Within DD-PBE0 on HSE06 geometries, the B(C)-B(C) complex in β-SiC (3C polytype, charge -1, spin 1/2, about C2v symmetry, nucleus: C with 4 Si at 1.87 to 1.90 Å, 3.11 Å from the atom with the most spin, mean of 4 alike) is found to have an isotropic ¹³C hyperfine coupling constant of 1.54 MHz, a dipolar ¹³C hyperfine coupling constant T (A∥ = a_iso + 2T) of 1.09 MHz and a spin density integrated over the atom's Voronoi cell of 0.009 electrons.
Within DD-PBE0 on HSE06 geometries, Zn on C's site in C (Fd-3m) (charge +1, spin 3/2, about Td symmetry, nucleus: C with 4 C at 1.54 to 1.55 Å, 2.54 Å from the atom with the most spin, mean of 12 alike) is found to have an isotropic ¹³C hyperfine coupling constant of 1.69 MHz, a dipolar ¹³C hyperfine coupling constant T (A∥ = a_iso + 2T) of -0.35 MHz and a spin density integrated over the atom's Voronoi cell of 0.011 electrons.